Calculated properties

Crystal  Symmetry  System  Method  Remark  Result
initially clean RuAl(110) after adsorption of 16.0 H atoms per nm²  -  1.00 nm² cell  r2SCAN+rVV10  from a provisional projection; r2SCAN+rVV10's magnetism here may be an artefact  mean ICOHP of the intact Ru–Al back bonds before modification, for surface Ru bonded to 3 H of the added atoms -1.94 eV; post-modification mean ICOHP of surviving back bonds to Al at surface Ru bonded to 3 added H -1.66 eV
the reaction Mo(CH2CHCH)* → Mo* + CH2CHCH* on Mo(110)  -  -  harmonic transition-state theory on optB88-vdW//rev-vdW-DF2  the same calculation in rev-vdW-DF2 missed its lab check on barriers  log10 k$_{f}$(200 °C) in s⁻¹ 8.8; log10 k$_{f}$(300 °C) in s⁻¹ 9.4; log10 k$_{f}$(400 °C) in s⁻¹ 9.9; log10 of the reverse reaction rate per site in s⁻¹ at unit coverages and 300 °C 7.0
t-HfO$_{2}$:Ca (P42/nmc) with 3.12% Ca on the cation sublattice and 1.56% charge-compensating V_O on the O sublattice  -  clamped to the polar phase's (111) plane at 0% biaxial strain, in its own lowest orientation, one quasi-random Hf31CaO63 cell  DFT (r2SCAN)  not checked against measurements; the tetragonal cell is distorted, and is tetragonal only on average  calculated bandgap energy (counting any defect levels) 4.64 eV
pre-reaction complex for the gas-phase abstraction reaction ZrCl$_{4}$ + SiH$_{3}$ → ZrCl$_{3}$ + SiH$_{3}$Cl  -  doublet  ωB97X-D3(BJ)  -  Zr-Cl bond length (bond that breaks during the reaction) 2.33 Å; bond order (Mayer) of the Zr–Cl bond broken on going from reactants to products 1.07; distance between the Si and Cl atoms that become bonded in the reaction 3.31 Å; MBO of the Si–Cl bond that forms in the reaction 0.04
reduced-density amorphous InGaZnO$_{4}$ (ρ = 5.24 g cm⁻³)  -  O atom (bonded to 1 In, 1 Ga and 1 Zn; 3.88 Å from the defect) at an O vacancy holding one H (charge +1; as H on metal; the missing O was bonded to 1 In, 1 Ga and 1 Zn; nearest metals Zn at 1.8 Å, In at 2.0 Å, Ga at 2.8 Å, Zn at 3.0 Å and Zn at 3.3 Å)  DFT (r2SCAN)  such values missed their lab check; a learned potential made the glass; the structure isn't a minimum in HSE06  electric quadrupole coupling constant C_Q of the O-17 nucleus 4.82 MHz; EFG asymmetry parameter η 0.69
clean Ru(0001) surface  -  inhibitor layer of acetic acid (bound by AcOH → C2H3O2* + ½ H2), 1.57 nm² cell  r2SCAN+rVV10  this method missed its lab check on layers' densities and losses  reaction energy per added molecule from 5.1 to 6.3 per nm² -1.68 eV; reaction energy per added molecule from 6.3 to 7 per nm² -1.66 eV; reaction energy per added molecule from 7 to 7.6 per nm² -1.41 eV; reaction energy per added molecule from 7.6 to 8.3 per nm² 0.40 eV
Ag single atom on free-standing 1L h-BN with a four-atom vacancy cluster (one N plus three neighbours) whose 6 rim atoms are substituted by O  -  -  HSE06+rVV10 on r2SCAN+rVV10 geometries  the same calculation in r2SCAN+rVV10 missed its lab check  depth of the deepest binding site below the free-atom energy (positive if bound) 0.26 eV; transition-state energy relative to the isolated atom, for passage through the sheet 0.57 eV; energy change from an adatom on the pristine sheet to the most stable site -0.08 eV; transition-state energy for passing through the sheet, relative to an adatom on the pristine sheet 0.75 eV
clean Cu(111) surface  -  reaction [C2H5O]* + Hf(MeCp)2Me(OMe) → Me* + [C2H5O]Hf(MeCp)2(OMe) (Hf(MeCp)2Me(OMe) = methoxo(methyl)bis(methylcyclopentadienyl)hafnium) at a full inhibitor layer of ethanol (bound by EtOH → C2H5O* + ½ H2; 4.7 per nm²), 1.48 nm² cell, gas at 10 Pa  transition-state theory on optB88-vdW//r2SCAN+rVV10  not checked against measurements; an unconfirmed saddle; the separated products may be too high; with estimated vibrations  log10 of net reaction events per site per second at 150 °C, disregarding competing reactions -8.2; log10 of net reaction events per site per second at 250 °C, disregarding competing reactions -7.1; log10 of net reaction events per site per second at 350 °C, disregarding competing reactions -6.3
α-cristobalite SiO2(101) with 4.9 single silanols per nm²  -  etch step (*O)2SiF2 + FNO(g) → (*O)SiF3 + *ONO (FNO breaking the Si-O back bond; once the site has reacted with 1 HF), 1.63 nm² cell  transition-state theory on HSE06-D3(BJ)//r2SCAN+rVV10 with a ωB97M-V cluster correction  r2SCAN+rVV10 missed its lab check on barriers; a lower path may exist  decadic logarithm of the barrier-crossing frequency per vacant site in s⁻¹ from the gas at 1 Torr and 25 °C -3.3; decadic logarithm of the barrier-crossing frequency per vacant site in s⁻¹ from the gas at 1 Torr and 250 °C -1.4; decadic logarithm of the barrier-crossing frequency per vacant site in s⁻¹ from the gas at 1 Torr and 600 °C -0.2; log10(k/s⁻¹) for barrier crossing from the adsorbed state at 25 °C 1.0; log10(k/s⁻¹) for barrier crossing from the adsorbed state at 250 °C 5.5; log10(k/s⁻¹) for barrier crossing from the adsorbed state at 600 °C 7.9
β-Si$_{3}$N$_{4}$  -  P dopant on a N site (PN), on the N site with 3 Si neighbours at a mean 1.74 Å, net spin 1 μB at charge +1 and 0 μB at charge 0, in a metastable form at charge +1  DD-r2SCAN  one charge is never the lowest (negative U); one vibration describes it poorly; such values missed their lab check  electron–phonon coupling strength (Huang–Rhys factor) in charge state +1, from the geometry of charge state 0 37; energy of the effective phonon mode at charge +1, 1D configuration coordinate for the +1/0 transition 26 meV; electron–phonon coupling strength (Huang–Rhys factor) in charge state 0, from the geometry of charge state +1 36; energy of the effective phonon mode at charge 0, 1D configuration coordinate for the +1/0 transition 25 meV; full width at half maximum of the emission band at 0 K for electron capture at charge +1 0.47 eV
amorphous HfO$_{2}$ with 6.7×10¹⁴ F atoms/cm²  -  ligand transfer F* + NbCl5 → Cl* + NbFCl4, which hands Cl to a top Hf atom (originally bonded to 5 F and 1 O), 1.19 nm² cell  rev-vdW-DF2//r2SCAN+rVV10  r2SCAN+rVV10 missed its lab check on barriers; a higher saddle may lie on the way; a lower path may exist; one patch of a glass that a learned potential made; the barrier may be largely the molecule's release from another site; the ligand ends on another atom; the surface is metastable, as it has a lower form  overall energy barrier, desorption included (largest energy rise from any state to any later state) 1.08 eV
Na + Ni system (two neutral atoms in free space)  -  lowest electronic state found, relative to the separate atoms  scalar-relativistic PBE0  not checked against measurements  interaction energy at a separation of 0.15 Å 10415.0 eV; interaction energy at a separation of 0.2 Å 5930.4 eV; interaction energy at a separation of 0.25 Å 3753.1 eV; interaction energy at a separation of 0.3 Å 2509.9 eV; interaction energy at a separation of 0.35 Å 1683.5 eV; interaction energy at a separation of 0.4 Å 1159.0 eV
surface reaction SiClF$_{3}$(ads) → SiClF$_{2}$(ads) + F(ads) on C49-TiSi$_{2}$(021) with Si termination (lattice parameters a < c < b)  -  -  optB88-vdW//rev-vdW-DF2  the same calculation in rev-vdW-DF2 missed its lab check; DFT didn't follow the whole path  forward activation barrier from the adsorbed reactant 0.53 eV; E$_{TS}$ relative to the gas-phase reactant 0.21 eV
m-HfO$_{2}$(001) between two Ti$_{3}$AlC(001) contacts  -  Hf atom (bonded to 5 O at 2.03 to 2.35 Å and 1 Al at 3.03 Å; bonded to the added O; 2.6 Å into the monoclinic HfO2(001) from the electrode's outer plane) at interstitial O (2.1 Å into the monoclinic HfO2(001) from the electrode's outer plane) in a stack  r2SCAN ΔSCF  atoms' shifts narrowly missed their lab check; one small model of the interface; includes a wider rearrangement of the stack; the stack's own moments are left out; without the defect, a final state screened by an electron from the metal, up to 1 eV under the poorly screened one; a final state screened by an electron from the metal, up to 1 eV under the poorly screened one; the frozen core made Hf's shifts 21% too large in test molecules  XPS binding-energy shift of Hf 4f from the same atom's defect-free value 0.11 eV
substitutional Al on the Ta site in amorphous Ru$_{37}$Ta$_{37}$N$_{26}$  -  mean over sites  PBEsol on r2SCAN geometries  not checked against measurements; a learned potential made the glass; only 2 sites gave a value  substitutional energy with respect to bulk aluminum and bulk tantalum 0.86 eV
Ti(NH$_{2}$)F$_{2}$* → Ti(NH)F$_{2}$* + H* on N/Ti-terminated TiN(100)  -  -  RPBE//rev-vdW-DF2  this method puts whole depositions too far uphill  ΔE$_{r}$ (each adsorbed species calculated separately) 0.26 eV
As in place of one Si atom 0.6 Å below the Co/Si-terminated CoSi(100) surface  -  -  RPBE on rescaled rev-vdW-DF2 geometries  the same calculation in rev-vdW-DF2 missed its lab check on pure metals; the clean slab may be magnetic  As-on-Si defect formation energy E$_{f}$ (chemical potentials: gas-phase AsH$_{3}$ − 3/2 H$_{2}$ for As, elemental solid for Si) 0.22 eV
bixbyite Y$_{2}$O$_{3}$  -  Zn dopant on an Y site (ZnY), charge -1, on the Y site with 6 O at 2.28 Å  DFT (r2SCAN)  such values missed their lab check, which had only other elements  initial-state E$_{B}$(defective) − E$_{B}$(pristine) for Y 3d, averaged over 6 atoms 3.4 Å from the defect center -0.35 eV; initial-state E$_{B}$(defective) − E$_{B}$(pristine) for Y 3d, averaged over 3 atoms 4.0 Å from the defect center -0.27 eV
ZnO (P63mc) with H on 2.78% of the O sites (1.2×10²¹ cm⁻³)  -  periodic array of neutral dopants, at the undoped r2SCAN lattice, site symmetry 3m, no spin-orbit coupling  LAK on r2SCAN geometries  the same calculation in HSE06 missed its lab check; another form is close in energy, and other methods may prefer it  BM shift (undoped host, RBA, same electron density n) 1.319 eV; rigid-band electron optical effective mass of the undoped host at equal carrier density 0.469 m_e; unscreened plasmon energy of the undoped host at matched electron density in the rigid-band approximation (RBA) 1.86 eV
zincblende GaSb  F-43m  Cu dopant on a Ga site (CuGa)  r2SCAN+rVV10  the spin is unsure  unpaired electron count at charge 0 0.0; unpaired electron count at charge -1 1; unpaired electron count at charge -2 0.0; on-site magnetic moment of Cu in the -1 charge state, integrated over the PAW sphere 0.08 μ_B
α-GaN  -  B-F pair (BGa–FN), charge +2, Cs symmetry, local vibrational mode: the 8th highest of 9, in a phonon gap  DFT (r2SCAN)  -  fraction of the mode's kinetic energy on one N atom 1.52 Å from the defect B atom 0.25; fraction of the mode's kinetic energy on an N atom 1.53 Å from the defect's B (larger fraction of 2 such atoms) 0.25; fraction of the mode's kinetic energy localized on the defect's B atom 0.19; fractional contribution to the mode's kinetic energy from the smaller contributor of 2 nitrogen atoms 1.53 Å from the defect's boron 0.12
polycrystalline aluminum (fcc) interconnect line with a 1 nm insulating liner  -  trench twice as deep as wide, 295 K, diffuse walls, grains as long as the conductor is wide  r2SCAN + a Boltzmann-Landauer line model  not checked against measurements; some of the line model's inputs missed their lab checks  line resistance per unit length at 8 nm trench width 1620 Ω/μm; line resistance per unit length at 10 nm trench width 760 Ω/μm; line resistance per unit length at 15 nm trench width 212 Ω/μm; line resistance per unit length at 20 nm trench width 91.0 Ω/μm; line resistance per unit length at 50 nm trench width 7.81 Ω/μm; line resistance per unit length at 12 nm trench width 423 Ω/μm
a-Ga$_{2}$O$_{3}$  -  O atom (bonded to 3 Ga; 2.29 Å from the defect) at an O vacancy holding one H (charge +1; as H on metal; the missing O was bonded to 3 Ga; nearest metals Ga at 1.8 Å, Ga at 1.9 Å, Ga at 2.4 Å, Ga at 3.3 Å and Ga at 3.6 Å)  LAK on r2SCAN geometries  such values missed their lab check; a learned potential made the glass  electric quadrupole coupling constant C_Q of the O-17 nucleus 5.73 MHz
Cr + W system (two neutral atoms in free space)  -  lowest electronic state found, relative to the separate atoms  scalar-relativistic PBE0  not checked against measurements; lacks spin-orbit coupling, which matters here  interaction energy at a separation of 1.6 Å 1.966 eV; interaction energy at a separation of 1.8 Å -0.608 eV; interaction energy at a separation of 2 Å -1.271 eV